{"formula": "(021)-oriented monazite-type SrSeO₄ surface", "xc": "r2SCAN", "surface energy [J m⁻²]": 0.45}
{"formula": "(101)-oriented CuInSnSe₄ surface", "sg": "#82", "xc": "r²SCAN+rVV10", "remark": "may be polar", "surface energy [J m⁻²]": 0.59}
{"formula": "(110)-oriented Na₂SbBr₅ surface", "sg": "#5", "xc": "r²SCAN+rVV10", "surface energy [J m⁻²]": 0.18}
{"formula": "(010)-oriented Ir₃Zn surface", "sg": "#44", "xc": "r2SCAN", "surface energy [J m⁻²]": 2.21}
{"formula": "(210)-oriented perovskite-type EuRh₃B surface", "xc": "r²SCAN+rVV10", "surface energy [J m⁻²]": 2.32}
{"formula": "Li2In2SiS6", "sg": "Cc", "case": "(010) surface", "xc": "r²SCAN+rVV10", "surface energy [J m⁻²]": 0.55}
{"formula": "(001)-oriented Ni₅B₃ surface", "sg": "#140", "case": "nonmagnetic calculation", "xc": "r2SCAN", "surface energy [J m⁻²]": 2.28}
{"formula": "(112)-oriented LiAlO₂ surface", "sg": "#122", "xc": "r2SCAN", "surface energy [J m⁻²]": 1.87}
{"formula": "(112̄3)-oriented NdAg₃Te₃ surface", "sg": "#148", "xc": "r²SCAN+rVV10", "surface energy [J m⁻²]": 0.39}
{"formula": "(320)-oriented Al₂CS surface", "sg": "#33", "xc": "r2SCAN", "remark": "may be polar", "surface energy [J m⁻²]": 1.50}
{"formula": "(211)-oriented AgInSnS₄ surface", "sg": "#74", "xc": "r²SCAN+rVV10", "surface energy [J m⁻²]": 0.61}
{"formula": "(001)-oriented CdInBr₃ surface", "sg": "#62", "xc": "r²SCAN+rVV10", "surface energy [J m⁻²]": 0.18}
{"formula": "(111)-oriented bcc Ba surface", "xc": "r2SCAN", "surface energy [J m⁻²]": 0.41}
{"formula": "(321)-oriented SrSm₂Se₄ surface", "sg": "#122", "xc": "r²SCAN+rVV10", "surface energy [J m⁻²]": 0.79}
{"formula": "(101̄1)-oriented Sc₂IrO₆ surface", "sg": "#150", "xc": "r2SCAN", "remark": "may be polar", "surface energy [J m⁻²]": 1.44}
{"formula": "(301)-oriented LiMgN surface", "sg": "#62", "xc": "r2SCAN", "remark": "may be polar", "surface energy [J m⁻²]": 1.21}